Calculated properties

Formula, Space group, experiment, Method, Result
H2Si4Th3, "P-62m, #189", -, r2SCAN, ΔH_f -0.69 eV per atom
B2Na3O6Y, "P2_1/c, #14", -, "r²SCAN, of the electrons alone, at long wavelengths", refraction index 1.625; birefringence 0.028
K2ZrTeO6, Fm-3m, -, r2SCAN, m_h* along the heaviest direction 2.00 mₑ; splitting between the top two valence bands at the VBM 0.00 eV; closest approach in energy of the next band to the lowest conduction band in the vicinity of the CBM 1.88 eV; closest approach in energy of the top valence band to the next lower band around the VBM 0.00 eV; abs(E_c↑ − E_c↓) 0.00 eV; energy separation between the VBM and the opposite-spin valence band edge 0.00 eV
As2HgNa2Sr, "Pmc2_1, #26", -, r2SCAN, magnetic moment 0.00 μB/atom
cadmoselite (cadmium(II) selenide), -, -, r²SCAN+rVV10, magnetic moment 0.00 μB/atom
AsBiF9Sb, "C2, #5", -, r2SCAN, calculated E_g 5.03 eV
wurtzite beryllium sulphide, -, BeS (F-43m): band gap = 5.5 eV, HSE06, calculated E_g 4.63 eV
BaHfSeS2, Pnma, -, "r²SCAN, averaged at 300 K", ⟨m_h*⟩ 1.14 mₑ
MnO2Zn, "Pmc2_1, #26", -, r²SCAN+U, "highest magnetic moment on any atom 4.02 μ_B; μ_0M 0.00 T; lowest energy among non-FM spin configurations, referenced to FM -82 meV per magnetic atom"
La2SiBr2, C2/m, -, r²SCAN+rVV10, mass per unit volume 4.91 g/cm³; energy relative to the most stable decomposition products 58 meV/atom; crystal binding energy relative to isolated atoms 4.84 eV per atom; total DOS at the Fermi energy 0.38 per eV per atom
AlF6Lu, "P4_2/n, #86", -, r2SCAN, low-frequency dielectric constant 5.3
Ba5Nb8O18, "P4/mmm, #123", -, r2SCAN, ΔH_f -2.95 eV per atom
KNa(IO3)2, R3, -, r2SCAN, low-frequency dielectric constant 7.6
H3KO4Te, "P2_1, #4", -, r²SCAN+rVV10, mass per unit volume 3.22 g/cm³; energy relative to the most stable decomposition products 37 meV/atom; crystal binding energy relative to isolated atoms 3.69 eV per atom
CeHf2O6, Pca21, -, r2SCAN, calculated E_g 2.10 eV
InSeBr, P3m1, -, HSE06, calculated E_g 2.30 eV
Be5Y, "P6/mmm, #191", -, r2SCAN, mass per unit volume 3.17 g/cm³; energy relative to the most stable decomposition products 54 meV/atom; crystal binding energy relative to isolated atoms 3.98 eV per atom; total DOS at the Fermi energy 0.26 per eV per atom
C2Ga2HfNb3, "P3m1, #156", -, PBEsol, electrical resistivity at 300 K 29.1 μΩ-cm
As2Ba, "P2_1/c, #14", -, r²SCAN+rVV10, calculated Kane parameter E_p for the transition across the lowest direct bandgap 0.34 eV
PbHf2O5, Amm2, -, r²SCAN with spin-orbit coupling, valence-band-edge Rashba constant calculated with r²SCAN 0.16 eV Å; valence-band-edge valley splitting calculated with r²SCAN 0.000 meV
Br5FMg3, "P31m, #157", -, r2SCAN, mean atomic volume 26.5 Å³/atom
Ag2Ca3NaP3, "Amm2, #38", -, r2SCAN, average electron effective mass 0.18 mₑ
KAu2Sn2, P4/nmm, -, r2SCAN, solar absorption efficiency of a flat surface 37 %; localized surface plasmon resonance quality factor −ε_1/ε_2 at 555 nm 0.19; R at 555 nm 60 %; visible light transmittance of a film 10 nm thick 25 %; polarization contrast in reflectance at 555 nm 1 points
Bi2Te, P-3m1, -, r2SCAN, mass per unit volume 8.89 g/cm³; energy relative to the most stable decomposition products 161 meV/atom; crystal binding energy relative to isolated atoms 2.27 eV per atom; total DOS at the Fermi energy 0.63 per eV per atom